{"formula": "GdSiO", "sg": "C2/m", "case": "uniaxial [11-20] strain of +2%", "xc": "HSE06", "magnetization M [μB/atom]": 0.00}
{"formula": "Fr2LiTl3Cl6", "sg": "Amm2", "xc": "r²SCAN", "electron band mass [m₀]": 0.61}